pristine RuAl (110) facet, surface Ru atom (bonded to 6 Al and 4 Ru, and to 2 C of the adsorbate; 0.2 Å above the adsorbate-free surface's top heavy atom; one of 2 alike) beside intact adsorbed Cr(CO)6, coverage 1.00 per nm² / RPBE ΔSCF on r2SCAN+rVV10 geometries (remark: its lab check passed, but had no case like this; at best metastable, as a reacted form is lower) / ΔE$_B$(Ru 3d5/2) relative to the substrate line 0.51 eV